| compound | space group | case | functional | result |
|---|---|---|---|---|
| Ti3TaSi8 | C222 | Hf substituting for Ti (site 2 of 2), 1 in 6 | r2SCAN meta-GGA | density of states within about 0.4 eV of the Fermi level 0.257 states/eV per atom |
| Ge₂Si₄W₃ | C2/m | - | DFT (PBE) | density of states within about 0.4 eV of the Fermi level 0.164 states/eV per atom |
| GeS₂Se₂Sn | Pm | - | PBE+D3(BJ) | volume 22.4 Å³/atom |
| AlGaLi₂O₄(010) surface | C2/m | thickness t = 5.8 Å | HSE06@PBE | ionization energy 7.60 eV |